Simulation summary

Formula	Space group	Case	Theory	Remark	ΔE vs. the undeformed cell [meV atom⁻¹]
orthorhombic strontium copper oxide Sr2Cu3O5	Immm, orthorhombic	ε_biax = -1.5% in the (001) plane	DFT (PBEsol)	doubtful	3.875